Hf1 S2 Se4 Sn2 (C2/m) / rev-vdW-DF2 / theoretical band gap Eg: 0.20 eV
Co2 Fe1 Ni2 Pt5 (P4/mmm) / PBEsol+DMFT / theoretical band gap Eg: 0.00 eV
K3 Li2 Na2 Rb1 Te4 (Fmm2) / DD-r²SCANH / theoretical band gap Eg: 3.85 eV
Cd2 Pb2 Se5 Sn1 (R-3m), (1 0 0)-oriented surface, 10.7 Å thick film / DFT-HSE06 / theoretical band gap Eg: 0.54 eV
Mo9 Ta2 (P-1) / HISS+SOC / theoretical band gap Eg: 0.00 eV
La1 Pd1 (P2_1/m) / HSEsol / theoretical band gap Eg: 0.00 eV
Ni2 Sn1 Y2, (010) thin film, thickness ≈ 11 Å, Pd substituted for the outermost Ni / DFT-HSE06 / theoretical band gap Eg: 0.00 eV
rock salt NpTe / DFT-HSE06 / theoretical band gap Eg: 0.00 eV